rhombohedral AgNa<sub>2</sub>BiBr<sub>6</sub> in #146 was studied in TASK, where its mean electron effective mass equals 0.76 electron masses. Within PBEsol+D3, RbMgP in P4/nmm is found to have a mean electron effective mass of 0.25 electron masses.